Calculated properties

With PBE0-D3(BJ)//ωB97X-D3(BJ), we obtain for the oxidative addition reaction Ru(CO)<sub>3</sub> + CH<sub>3</sub>OH → RuH(CH<sub>3</sub>O)(CO)<sub>3</sub> in the gas phase (remark: the same calculation in ωB97M-V missed its lab check on transition metals' reaction enthalpies) an enthalpy of reaction at 298 K of -113.6 kJ mol⁻¹.